First-principles data

orthorhombic Ba$_2$TiO$_3$H (space group Immm) by r2SCAN meta-GGA -> compression modulus 95 GPa
monoclinic PdNb$_2$O$_6$ (space group C2/m) by DFT-LDA (remark: doubtful: it includes the strain energy of another functional's geometry) -> E$_{form}$ -2.23 eV atom⁻¹
NaSbS2 (space group C2/m) by DFT (PBEsol) -> E$_{form}$ -0.70 eV atom⁻¹
tetragonal Y$_4$AlAs$_5$ (space group I4/m) by r2SCAN meta-GGA -> E$_{form}$ -1.43 eV atom⁻¹